## Bi2TeS2 (R-3m)
HSE06+D3 results
computed smallest direct band-gap energy Eg,dir: 1.77 eV
ρ_calc: 7.40 g/cc
decomposition energy ΔEd (compound minus competing phases): 93 meV/atom

## SrCa3Sn4O12 (Pm)
HSE06 hybrid DFT results
computed smallest direct band-gap energy Eg,dir: 4.10 eV
computed energy gap including spin-orbit interaction: 3.98 eV